With r2SCAN meta-GGA, we obtain for a Ge dangling bond (backed by three O) with added OH near the interface of GeO2 on Ge(001) (at a depth of 3.6 Å in amorphous GeO₂ from interface 2) (remark: one site in one model; shallow levels aren't counted; a lower structure may be missing) a stable charge across the gap of Ge of 0.00 e.